Computed values

CrOF [Pmmn] (start: r²SCAN) was studied in spin-polarised G₀W₀@r2SCAN, where its lowest empty d level relative to the conduction band minimum (G0W0 on top of r²SCAN) equals 0.00 eV.
Within spin-polarised G₀W₀@r2SCAN, inverse trirutile Cr₂WO₆ (start: r²SCAN) is found to have a lowest empty d level relative to the conduction band minimum (G0W0 on top of r²SCAN) of 0.00 eV.